First-principles data

## ferroelectric t-KNbO3(001) (P4mm) between (001)-oriented aluminum plates with no voltage across them, 16 cation planes thick, ending in NbO2 below and KO above, fcc Al strained to fit the film, abrupt single-domain model, polarized away from the top interface
TASK on r²SCAN+rVV10 geometries results
remark: not checked against measurements; an electrode reconstructed; sensitive to the k-mesh; carriers spilled into the film in r2SCAN+rVV10, so barriers and fields reflect a pinned band edge, not the interface
out-of-plane electric field in the film (negative when opposite to the polarization): -1.6 MV/cm

## K3Au5In in #74, at the r2SCAN equilibrium geometry, lattice constants ordered a < c < b
r2SCAN results
resistivity–mean free path product for transport along a, constant-λ approximation: 27.5 ×10⁻¹⁶ Ω m²
(ρ₀λ)_b, constant mean free path: 44.6 ×10⁻¹⁶ Ω m²
ρλ along the c axis at constant λ: 47.7 ×10⁻¹⁶ Ω m²
ρλ product (constant mean free path, from the direction-averaged conductivity): 37.6 ×10⁻¹⁶ Ω m²

## clean Pt(111), reaction Si(nPr)(OMe)3 → Si(nPr)(OMe)2* + OMe* (Si(nPr)(OMe)3 = trimethoxy(propyl)silane), 1.07 nm² supercell
r²SCAN+rVV10 results
remark: its electronic state is in doubt
q_B(reacting Si, TS) from Bader charge analysis: 2.89 e
q_B(reacting O, TS) from Bader charge analysis: -1.06 e

## rutile SnO2 in P42/mnm, interstitial Ag
r²SCAN with HSE06 band edges results
remark: a lower state may be missing; less sure for a partly filled d or f shell; an unsure finite-size correction; the host's gap may be too narrow
transition level ε(3+/2+) measured from the VBM: 0.62 eV
transition level ε(3+/2+) measured down from the CBM: 2.23 eV

## ZrO2 in P42/nmc, Li on Zr's site
r²SCAN with HSE06 band edges results
remark: the host's gap may be too narrow; the carriers probably lie mostly on the host's atoms
transition level ε(2+/−) measured from the VBM: 1.26 eV
transition level ε(2+/−) measured down from the CBM: 4.45 eV
transition level ε(−/3−) measured from the VBM: 1.69 eV
transition level ε(−/3−) measured down from the CBM: 4.02 eV

## hydroxylated α-cristobalite SiO2(101) (single silanols, 4.9 OH/nm²), reaction O-Zr(C5H5)(NMe2)2* + NH2 → O-Zr(C5H5)(NMe2)(NMeCH2)* + NH3 (hydrogen abstraction by a radical; following O-H* + ZrCp(NMe2)3 → O-Zr(C5H5)(NMe2)2* + HNMe2; the grafted Zr is bonded to one O of the surface), 1.63 nm² supercell
r²SCAN+rVV10 results
TS partial charge on the reacting H atom (Hirshfeld partitioning): 0.02 e
TS partial charge on the reacting N atom (Hirshfeld partitioning): -0.24 e
E_HOMO (slab, vs. vacuum, after reaction, any gas product removed): -3.71 eV
lowest unoccupied eigenvalue of the final-state slab (E_vac = 0, any gas-phase product removed): -2.26 eV
reaction-induced change in the cell's outward surface dipole, with any gaseous byproduct removed, relative to the surface before the step: -0.04 e Å

## the gas-phase dissociation SnMe(OH)⁺ → Sn(OH) + CH3⁺
ωB97M-V//ωB97X-D3(BJ) results
remark: not checked against measurements
ΔE_diss(0 K): 3.97 eV

## ruthenium in #194, solute element Sn at the (0001)-oriented free surface, substitutional Sn on an edge Ru site of the close-packed B-type step ({111}-like microfacet), one solute atom per 8.1 Å of step, unreconstructed stepped (01-19) surface, alternating A- and B-type steps, average terrace width 10.5 Å
PBEsol results
remark: converged only to about 0.04 eV
work function minus that of the bare surface: -0.01 eV

## S_ad on free-standing ML 2H-WS2 at 2% tensile biaxial strain
r²SCAN+rVV10 results
remark: not checked against measurements
ΔH_f for q = 0 with α-S as the reservoir: 1.18 eV
energy of formation when neutral, tungsten-rich environment: 2.43 eV
energy of formation when neutral, sulfur-rich environment: 1.18 eV

## (0001) face of 4H-SiC with a single hydrogen atom on every outermost silicon, reaction Si-H* + Hf(NMe2)4 → Si-NMe2* + HfH(NMe2)3 (Hf(NMe2)4 = tetrakis(dimethylamido)hafnium), 0.98 nm² supercell
ωB97M-V//r²SCAN+rVV10 results
remark: not checked against measurements; on the hexagonally stacked one of this polytype's two terraces
overall energy change of reaction from isolated reactants to isolated products: 0.64 eV

## single Sr atom on free-standing graphene with a 3-atom vacancy cluster (trivacancy), transition state for permeation through the layer
r²SCAN+rVV10 results
remark: the saddle is unconfirmed
distance from the sheet's mid-plane: 0.21 Å
QTAIM charge of Sr: 1.43 e
atomic moment of strontium by Hirshfeld analysis: 0.10 Bohr magnetons
net magnetic moment (spin): 2 Bohr magnetons
nearest-neighbor Sr–C distance: 2.21 Å
distortion energy of the sheet: 2.80 eV

## O adsorbed on clean Al(110), coverage 13.3 nm⁻², reaction O(g) → O(surface), 0.90 nm² surface cell
rev-vdW-DF2//r²SCAN+rVV10 results
remark: r2SCAN+rVV10 missed its lab check; a rebuilt layer, which a real surface needn't reach
mean reaction energy between zero coverage and this coverage: -7.87 eV

## an isolated pair of neutral Al and W atoms, lowest electronic state found, positive if the W end is positive
scalar-relativistic r²SCAN results
dipole moment with the atoms 0.25 Å apart: 1.84 D
dipole moment with the atoms 0.3 Å apart: 1.08 D
dipole moment with the atoms 0.35 Å apart: 0.71 D
dipole moment with the atoms 0.4 Å apart: -0.29 D
dipole moment with the atoms 0.45 Å apart: 2.68 D
dipole moment with the atoms 0.5 Å apart: 1.31 D

## zirconium nitride in #225, random distribution of H on the N sublattice, 5.8 defects per 100 lattice sites, i.e. 12% of the N sublattice
r²SCAN on PBEsol geometries results
approx. Zr share of PDOS(E_F): 85 %
approx. N share of PDOS(E_F): 15 %
approx. H share of PDOS(E_F): 0.0 %

## Ru2Al3 in #139, Cu_{Ru}
PBEsol + defect scattering theory results
remark: not checked against measurements
Δρ_0,avg/c in the dilute limit: 17.5 μΩ cm per at.%

## step in which surface-bound Al(N(CH3)2)3 and IrCl(CO)3 react to leave Al(N(CH3)2)3Cl and Ir(CO)3 bound to the (110) face of IrAl terminated by aluminum and iridium
harmonic transition-state theory on r²SCAN+rVV10//rev-vdW-DF2 results
remark: the same calculation in rev-vdW-DF2 missed its lab check on barriers; a much lower path may exist
base-10 logarithm of the per-site forward rate constant in s⁻¹ at 200 °C and unit coverages: -1.9
base-10 logarithm of the per-site forward rate constant in s⁻¹ at 300 °C and unit coverages: 0.4
base-10 logarithm of the per-site forward rate constant in s⁻¹ at 400 °C and unit coverages: 2.0
lg(k_rev/s⁻¹) at 300 °C, site-normalised, unit coverages: -2.8